Computed values

According to LC-ωPBE, Cs3RbAg2Bi2 (Pm) has a lowest optical phonon at the zone centre (negative if imaginary) of 34.29 cm⁻¹.